1. free-standing (010) slab of polar orthorhombic (Pca21) ZrO2 with 6 cation layers, polar axis ∥ c, biaxial strain ε = -3%, uncapped: r²SCAN on r²SCAN+rVV10 geometries (remark: not checked against measurements) E_surf (mean of both faces, relative to the equally strained crystal) 1.84 J/m^2, excess energy over the strain-free bulk monoclinic polymorph (P21/c) 623.7 meV per cation, energy of the equally strained parent crystal relative to the unstrained bulk monoclinic (P21/c) phase 140.4 meV per cation, absolute electrostatic potential energy difference between the vacuum regions on either side of the slab 0.03 eV
2. substrate-free HfO2 film 6 cation layers thick, cut parallel to the (100) plane of the monoclinic P21/c crystal, surface loading of 2 H2O for every 27 Å² of each face: LDA on r²SCAN+rVV10 geometries (remark: the same calculation in r2SCAN+rVV10 missed its lab check) E_surf (mean of both faces, relative to the crystal and free H2O at 0 K) -0.55 J/m^2, mean H2O uptake energy per molecule, relative to the adsorbate-free film (negative if downhill) -2.194 eV
3. free-standing (110) slab of tetragonal (P42/nmc) Hf0.5Zr0.5O2 with 6 cation layers, hkl for a 3.6 × 3.6 × 5.2 Å cell, Hf/Zr planes alternating, 1 × (O → 2 F) per face per 26 Å²: LDA on r²SCAN+rVV10 geometries (remark: not checked against measurements; it may have no barrier to the lower form; only metastable) E_surf (mean of both faces, relative to the crystal and free HF and H2O at 0 K) 0.41 J/m^2, E_form referenced to monoclinic P21/c bulk and free molecular HF and H2O at 0 K 196.9 meV per cation, surface reaction energy for HF on the bare film, per O swapped for 2 F with H2O eliminated (negative if downhill) -2.909 eV, absolute electrostatic potential energy difference between the vacuum regions on either side of the slab 0.05 eV